DFT results

Formula; Symmetry; Case; Functional; Remark; Work function [eV]
Co1 Fe1 I1 P1; Pmm2; atomically thin sheet, 1L; rev-vdW-DF2; doubtful; 3.3
Pd2 Si1 Yb1; -; (010)-oriented film, thickness: approx. 10 Å; GAM; -; 3.7
ZrTi6Sb6; P6/mmm; (10-11) surface, 4.3 Å film; vdW-DF2; -; 4.6
ScRu3Sn2; P-3m1; (10-10) surface, 7.8 Å film; BEEF-vdW; -; 4.2
Al1 Ta1 Ti1 W1 (110); F-43m; film 6.7 angstroms in thickness; DFT (r2SCAN); -; 4.6
Au3 Cu2 Zn3 (10-10); P-62m; film 12.1 angstroms in thickness; DFT (LDA); -; 4.5
C1 Si1 Ti3 (001); Pnma; film 11.8 angstroms in thickness; DFT-PBEsol; -; 4.0
Cr1 Ir5 (10-10); P-62m; film 4.1 angstroms in thickness; DFT (r2SCAN); doubtful; 5.2